First-principles data

- low-density amorphous InGaZnO4 (5.53 g/cm³), O atom (bonded to 1 Ga and 2 Zn; 3.51 Å from the defect) at an O vacancy (charge +2; the missing O was bonded to 2 In and 1 Zn; nearest metals Zn at 2.8 Å, In at 2.9 Å, Zn at 3.2 Å, In at 3.3 Å and Ga at 3.6 Å): r²SCAN (remark: not checked against measurements; a learned potential made the glass; without the cell's charged background, about 0.2 eV higher per unit of positive charge; with the core hole its sign may differ) initial-state O 1s core-level shift (CLS) from the mean O binding energy in the defect-free film -0.56 eV, initial-state oxygen 1s core-electron binding energy minus that of the same atom without the defect 0.04 eV